First-principles data

Formula	Symmetry	Case	Functional	Remark	E_f [eV]
YNi4Cu8	C2/m	neutral Ni-on-Cu antisite (14-fold site), 26-atom cell, from the pure elements	OFR2	doubtful: it includes the strain energy of another functional's geometry	0.00
rhombohedral Hf₃ZrCo₄	R3̄m	neutral Hf vacancy (V_{Hf}) (site 2 of 2), 32 atoms per supercell, pure elements as reference	r2SCAN+rVV10	doubtful: it includes the strain energy of another functional's geometry	3.42
Y8CTe4Se3	R-3m	neutral Y vacancy (13-fold site), 32-atom cell, from the pure elements	HSE06	doubtful: it includes the strain energy of another functional's geometry	1.71
monoclinic LaThPt₄Si₄	C2/m	neutral Pt antisite on the Si site (Pt_{Si}) (site 2 of 2), 30 atoms per supercell, pure elements as reference	MACE-MPA-0 (machine-learned potential)	-	-0.14
HfZrPtS6	P3m1	neutral S vacancy (site 6 of 6), 36-atom cell, from the pure elements	BEEF-vdW	doubtful: it includes the strain energy of another functional's geometry	3.51
tetragonal La₂Ni₃ZnSi₄	P4̄m2	neutral native Si interstitial (Siᵢ), 30 atoms per supercell, pure elements as reference	PBEsol	-	1.55
Ti4CO5	P-1	neutral Ti vacancy (next to 2 C and 4 O), 30-atom cell, from the pure elements	SOGGA11	doubtful: it includes the strain energy of another functional's geometry	3.93
tetragonal Ta₂VW₃	P4/mmm	neutral W vacancy (Vac_{W}) (14-fold site), 24 atoms per supercell, pure elements as reference	PBEsol	doubtful	3.55
monoclinic K₂YSbS₄	P2/m	neutral S vacancy (V_{S}) (next to 2 Sb and 1 Y), 32 atoms per supercell, pure elements as reference	PBEsol	-	2.66
tetragonal ZrAuAl₂	P4/mmm	neutral Al vacancy (V_{Al}), 32 atoms per supercell, pure elements as reference	rVV10	doubtful: it includes the strain energy of another functional's geometry	1.74
trigonal InAlNSb	P3m1	neutral N vacancy (V_{N}) (next to 1 Al), 32 atoms per supercell, pure elements as reference	PBEsol	-	0.90
tetragonal Ti₃B₂	P4/mbm	neutral B vacancy (V_{B}), 30-atom supercell, B-rich conditions	HSE06	doubtful: it includes the strain energy of another functional's geometry	2.90
trigonal RuTlTeO₆	P312	neutral interstitial He (Heᵢ), 27 atoms per supercell, pure elements as reference	r²SCAN	doubtful: it includes the strain energy of another functional's geometry	0.76
rhombohedral Ru₂CoAgAl₄	R3̄m	neutral Ru antisite on the Ag site (Ru_{Ag}), 32 atoms per supercell, pure elements as reference	HSE06	doubtful: it includes the strain energy of another functional's geometry	-3.16
orthorhombic NbRhSi	Pnma	neutral Si antisite on the Rh site (Si_{Rh}), 24 atoms per supercell, pure elements as reference	PET-OMAD-S (machine-learned potential)	-	1.29
rhombohedral W₄MoS₁₀	R3m	neutral S vacancy (V_{S}) (site 6 of 10), 45 atoms per supercell, pure elements as reference	rVV10	-	2.99
Pd5SnTe2	-	neutral Te-on-Pd antisite (12-fold site) in a sheet, 32-atom cell, from the pure elements	HSE06	doubtful: it includes the strain energy of another functional's geometry	3.15
hexagonal Mg₂Zr₃Pd₃	P6₃/mcm	neutral Mg antisite on the Zr site (Mg_{Zr}), 32 atoms per supercell, pure elements as reference	r²SCAN	-	0.07
tetragonal SrZn₄Ge₃	P4/mmm	neutral native Zn interstitial (Znᵢ), 32 atoms per supercell, pure elements as reference	r2SCAN+SOC	doubtful: it includes the strain energy of another functional's geometry	1.51
tetragonal Sc₂ZrIr₉	P4/mmm	neutral interstitial N (Nᵢ), 24 atoms per supercell, pure elements as reference	N12	doubtful: it includes the strain energy of another functional's geometry	0.86
monoclinic Y₆Ge₂BiTe₃	C2/m	neutral Bi antisite on the Ge site (Bi_{Ge}), 36 atoms per supercell, pure elements as reference	r²SCAN	-	0.25
WMoRuNi	Pmmm	neutral W-on-Ni antisite, 32-atom cell, from the pure elements	PBEsol	-	1.68
monoclinic Hg₃Zn₂Se₂Te₃	Cm	neutral Zn vacancy (V_{Zn}) (next to 2 Se and 2 Te), 30 atoms per supercell, pure elements as reference	vdW-DF-cx	doubtful: it includes the strain energy of another functional's geometry	1.70
trigonal InGa₂N₂As	P3m1	neutral Ga vacancy (V_{Ga}) (next to 1 N), 24 atoms per supercell, pure elements as reference	PET-OMat-S (machine-learned potential)	-	1.45
hexagonal Zr₅RuSb₃	P6₃/mcm	neutral Ru vacancy (V_{Ru}), 36 atoms per supercell, pure elements as reference	r2SCAN+SOC	doubtful: it includes the strain energy of another functional's geometry	0.37
rhombohedral Ca₂Rh₃As	R3̄m	neutral As vacancy (V_{As}), 24 atoms per supercell, pure elements as reference	PET-MAD-S 1.6 (machine-learned potential)	-	4.17
hexagonal Sc₂NbB₆	P6/mmm	neutral Sc vacancy (V_{Sc}), 27 atoms per supercell, pure elements as reference	PET-MAD-S 1.6 (machine-learned potential)	-	4.61
trigonal PbPoMnO₆	P312	neutral native Pb interstitial (Pbᵢ), 27 atoms per supercell, pure elements as reference	HSE06	doubtful: it includes the strain energy of another functional's geometry	0.18
orthorhombic Sc₂Ga₅Al	Pbam	neutral Ga antisite on the Al site (Ga_{Al}), 32 atoms per supercell, pure elements as reference	r²SCAN	-	0.00
RuPtO4	I41md	neutral Ru vacancy, 24-atom cell, from the pure elements	PET-OMat-S (machine-learned potential)	-	3.90
monoclinic Zr₃W₃N₄	C2	neutral Zr antisite on the W site (Zr_{W}) (site 2 of 2), 30 atoms per supercell, pure elements as reference	r²SCAN	-	-2.92
BaRhIrSn2	P4/nmm	neutral Sn-on-Rh antisite, 30-atom cell, from the pure elements	PBEsol	-	0.82